First-principles data

* La₃O₄Se₃Sr (Amm2, #38): r2SCAN meta-GGA electrons per atom (filled shells, La 5d) 1.3, band centre from the Fermi level (filled shells, La 5d) -2.57 eV, electrons per atom (filled shells, La 4f) 0.2, band centre from the Fermi level (filled shells, La 4f) -1.80 eV, electrons per atom (filled shells, O 2p) 4.8, band centre from the Fermi level (filled shells, O 2p) -2.15 eV
* C₂₂H₁₆O (P1̄, #2): r2SCAN+rVV10 hole mass (at 27° from a) 2.2 m_e, hole mass (at 18° from [111]) 4.0 m_e, hole mass (at 14° from b) 12 m_e
* Pt₂SbSc₅ (I4/mcm, #140): r2SCAN meta-GGA theoretical band gap 0.00 eV
* Bi₄SnSr₃ (Pmn2₁, #31): r2SCAN+rVV10 electrons per atom (filled shells, Sn 5s) 1.7, band centre from the Fermi level (filled shells, Sn 5s) -6.57 eV, electrons per atom (filled shells, Sn 5p) 2.8, band centre from the Fermi level (filled shells, Sn 5p) -2.01 eV, electrons per atom (filled shells, Bi 6s) 1.9, band centre from the Fermi level (filled shells, Bi 6s) -10.58 eV
* Ag₃F₂O (C2/m, #12): r2SCAN shifted to the HSE06 gap theoretical onset above band gap 0.18 eV, onset of direct absorption at 10 per μm 1.51 eV, efficiency of an ideal solar cell 0.5 μm thick by direct absorption 27.5 %
* GeLiNiO₄ (Imma, #74): HSE06 hybrid DFT theoretical band gap 2.03 eV
* HgNi2S3 (P-3m1): r2SCAN meta-GGA unscreened plasma energy of free electrons 2.42 eV, least unscreened plasma energy over polarisations 2.17 eV, lowest plasmon 19.32 eV, sunlight absorbed by an opaque piece 50 %, daylight through a 10 nm film 26 %, width of hyperbolic range 0.00 eV
* Al₂Ba₂GaPt (P4mm, #99): r2SCAN meta-GGA electrons per atom (filled shells, Ga 4p) 2.9, band centre from the Fermi level (filled shells, Ga 4p) -1.99 eV, electrons per atom (filled shells, Al 3p) 2.2, band centre from the Fermi level (filled shells, Al 3p) -3.33 eV
* CoF₄Li (P2₁/c, #14): r2SCAN+U mean spins with what they induce (Co) 4 μB
* Au3Ge (Pmm2): r2SCAN meta-GGA mean Bader charge (Au) -0.14 e, mean Bader charge (Ge) 0.41 e
* Cs4CaCl6 (R-3c): r2SCAN+rVV10 energy of formation -2.49 eV/atom
* ScY₅ (P6̄2m, #189): r2SCAN meta-GGA nearest neighbours (Y–Y) 3.48 Å, nearest neighbours (Y–Sc) 3.52 Å
* CuNi₉Ti₂ (P4/mmm, #123): r2SCAN meta-GGA energy of formation -0.28 eV/atom
* Ba₃Ga₈Ni₃ (Immm, #71): r2SCAN meta-GGA mean Bader charge (Ba) 1.17 e, mean Bader charge (Ni) -0.46 e, mean Bader charge (Ga) -0.26 e
* Au₂BaLa (P4/mmm, #123): r2SCAN meta-GGA interband ε2 (3 eV) 3.9, interband ε2 (5 eV) 6.0
* B₂H₂In₂O₁₈P₄Rb₂ (P1̄, #2): r2SCAN meta-GGA electrons per atom (filled shells, O 2p) 5.0, band centre from the valence band top (filled shells, O 2p) -2.74 eV
* KSnSe3 (P-1): r2SCAN+rVV10 energy of formation -0.75 eV/atom
* YZn₁₇Zr (R3m, #160): r2SCAN meta-GGA shear modulus 67.4 GPa, Young's modulus 166 GPa, Poisson ratio 0.23, density 7.50 g/cm³, hydrostatic bulk modulus 103 GPa, universal anisotropy index 0.02
* Gd₂PtRu (P4/mmm, #123): r2SCAN meta-GGA states at Fermi level with spin-orbit coupling 0.24 per eV per atom
* B₄Pr (P4/mbm, #127): r2SCAN meta-GGA nearest neighbours (B–B) 1.71 Å, nearest neighbours (Pr–B) 2.80 Å
* MgVSn4 (I4/mcm): r2SCAN meta-GGA log moment slope with log volume 0.57, hydrostatic bulk modulus 63.0 GPa
* Li₅Nb₆O₁₈ (P1, #1): r2SCAN meta-GGA mean Bader basin volume (Li) 3.1 Å³, mean Bader basin volume (Nb) 9.1 Å³, mean Bader basin volume (O) 13.9 Å³
* KCdIrCl6 (P312): r2SCAN+rVV10 bulk modulus 22 GPa
* AlBiS₂ (C2/c, #15): HSE06 hybrid DFT theoretical band gap with spin-orbit coupling 0.00 eV